Calculated properties

| Formula | Space group | Case | Method | Remark | Magnetic moment per atom [μB per atom] |
|---|---|---|---|---|---|
| NiZn₂V₆O₁₈ | P-1 | - | r²SCAN | - | 0.07 |
| CoPdCu | P-3m1 | -0.75% biaxial strain in the (0001) plane | PW91 | - | 0.62 |
| Y5Fe4Rh11B4 | P4/mmm | - | GGA-PBE | - | 0.30 |
| MnZn | Pm-3m | biaxial ε_∥ = +1%, (110) plane | GGA-PBEsol | - | 1.40 |
| La₂NiMnS₆ | Fm-3m | at 7.5 GPa | GGA-PBEsol | - | 0.34 |
| CoPdPt2Ni4 | Pmmm | - | LDA | doubtful | 0.59 |
| Co₅Pd₃ | C2/m | uniaxial [010] strain of -4.5%, laterally clamped | GGA-PBEsol | - | 1.20 |
| Mn2AlP | P21 | - | LAK | - | 1.04 |
| rutile VO₂ | P4₂/mnm | collinear AFM, moments changing sign from one (101) plane to the next | WC | - | 0.00 |
| InCrO₃ | R3c | - | HSE | - | 0.60 |
| FeTe | Fm-3m | - | LDA | not the ground state | 1.41 |
| MnFeGaAs | P2₁ | biaxial ε_∥ = +0.75%, (010) plane | GGA-PBEsol | - | 0.76 |